{"formula": "Pt3Ni4(010) surface", "sg": "Immm", "case": "3.6 Å thick", "xc": "WC", "work function Φ [eV]": 4.9}
{"formula": "NiPdCu4Zn6", "sg": "I4/mmm", "xc": "LDA", "remark": "doubtful: the cell and its end members may not have kept one structure", "mixing enthalpy with respect to P4/mmm NiCu2Zn3 and P4/mmm PdCu2Zn3 [meV atom⁻¹]": 9.081}
{"formula": "C54-titanium disilicide", "case": "lutetium incorporated on the titanium sublattice (Lu_Ti), 1 of 12 replaced", "xc": "PBEsol", "N(E) within ~0.4 eV of E_F [states/eV per atom]": 0.390}
{"formula": "Sr3Pd4Bi2Sb2", "sg": "P-3m1", "case": "neutral Pd vacancy (3-fold site), 44-atom cell", "xc": "r2SCAN", "N(E) within ~0.4 eV of E_F [states/eV per atom]": 0.326}
{"formula": "rock-salt quicklime", "sg": "Fm-3m", "case": "arsenic incorporated on the oxygen sublattice (As_O), 1 of 16 replaced", "xc": "r2SCAN", "total magnetic moment per cell [Bohr magnetons]": 1, "maximum site-projected spin moment [Bohr magnetons]": 0.467}
{"formula": "SiO2", "sg": "P6322", "case": "Re substituting for Si, 25% Re", "xc": "r2SCAN", "total magnetic moment per cell [Bohr magnetons]": 1}
{"formula": "CoPtCu4(10-10) surface", "sg": "P-3m1", "case": "4.5 Å thick", "xc": "r2SCAN", "N(E) within ~0.2 eV of E_F [states/eV per atom]": 0.510, "spin polarisation near the Fermi level [%]": -26.73, "maximum site-projected spin moment [Bohr magnetons]": 2.012}
{"formula": "hexagonal Mn3Ge", "sg": "P63/mmc", "measured": "a = 5.36, c = 4.32 Å (hexagonal DO19)", "xc": "r2SCAN", "lattice constant a [Å]": 5.456, "lattice parameter c [Å]": 4.384}
{"formula": "CaSnZnCdO4", "sg": "Pm", "xc": "r2SCAN", "CBM effective mass [m_0]": 0.42}
{"formula": "La6Ge2AsTe3", "sg": "P-1", "case": "neutral Te vacancy (site 2 of 2), 36-atom cell", "xc": "r2SCAN", "N(E) within ~0.4 eV of E_F [states/eV per atom]": 0.369}
{"formula": "Co2NiAl", "sg": "I-4m2", "xc": "LDA", "N(E) within ~0.2 eV of E_F [states/eV per atom]": 0.934, "average electron speed at the Fermi level [10⁵ m/s]": 2.200, "spin polarisation near the Fermi level [%]": -46.01, "maximum site-projected spin moment [Bohr magnetons]": 1.268}
{"formula": "β-cobalt(II) pyrophosphate(110) surface", "case": "15.0 Å thick", "xc": "r2SCAN", "remark": "doubtful: the cell isn't fully relaxed", "E_vac − E_VBM [eV]": 6.2}
{"formula": "CdHgZnSe3", "sg": "P3m1", "xc": "r2SCANh", "calculated largest eigenvalue gap in the neighborhood of the Fermi level [eV]": 0.865, "calculated HOMO-LUMO energy gap ΔE_HL [eV]": 0.865}
{"formula": "Co2PtNi3", "sg": "R-3m", "xc": "PET-OMat-S (machine-learned potential)", "remark": "without LO-TO splitting", "highest optical phonon frequency at Γ [cm-1]": 278}
{"formula": "In4Al3P7", "sg": "R3m", "case": "neutral indium vacancy (V_In) (site 4 of 4), 42-atom simulation cell", "xc": "r2SCAN+D4", "calculated HOMO-LUMO energy gap ΔE_HL [eV]": 0.000}
{"formula": "Pt2Te3", "sg": "C2/m", "case": "bismuth incorporated on the platinum sublattice (Bi_Pt) (next to 6 Te), 1 of 12 replaced", "xc": "r2SCAN+D3(BJ)-ATM", "remark": "doubtful: it includes the strain energy of another functional's geometry", "substitution energy E_sub [eV]": 1.9}
{"formula": "Mg2Sc2Ir4B(101) surface", "sg": "I4/mmm", "case": "14.0 Å thick", "xc": "r2SCAN", "average nearest-neighbor distance [Å]": 2.277, "slab thickness between the outermost nuclei [Å]": 13.16, "minimum atomic pair distance r_min [Å]": 2.054}
{"formula": "Sc3Zr5N8", "sg": "R-3m", "case": "oxygen incorporated on the nitrogen sublattice (O_N) (next to 3 Sc and 3 Zr), 1 of 16 replaced", "xc": "r2SCAN", "lattice constant a [Å]": 6.433, "lattice parameter c [Å]": 15.78, "avg. dopant–NN distance (6 neighbors) [Å]": 2.322, "relative variation of the volume per atom [%]": -0.084}
{"formula": "molybdenum monoarsenide", "sg": "P3m1", "case": "bismuth incorporated on the arsenic sublattice (Bi_As), 1 of 18 replaced", "xc": "optPBE-vdW", "N(E) within ~0.4 eV of E_F [states/eV per atom]": 0.502}
{"formula": "Mg6SSe5", "sg": "C2/m", "xc": "r2SCAN", "remark": "doubtful", "CBM effective mass [m_0]": 0.31}
{"formula": "YWN2", "sg": "Pnma", "case": "phosphorus incorporated on the nitrogen sublattice (P_N) (next to 3 W and 3 Y), 1 of 16 replaced", "xc": "LDA", "remark": "doubtful: it includes the strain energy of another functional's geometry", "substitution energy E_sub [eV]": 3.3}
{"formula": "ordered SnGe0.5Si1.5N4", "sg": "Cc", "xc": "WC", "remark": "doubtful: it includes the strain energy of another functional's geometry", "heat of formation [eV per atom]": -0.5}
{"formula": "V5Ir", "sg": "Cmmm", "xc": "r2SCAN+SOC", "heat of formation [eV per atom]": -0.4}
{"formula": "BaAuBiSe3", "sg": "P21/m", "xc": "r2SCAN", "remark": "doubtful: it includes the strain energy of another functional's geometry", "heat of formation [eV per atom]": -0.9}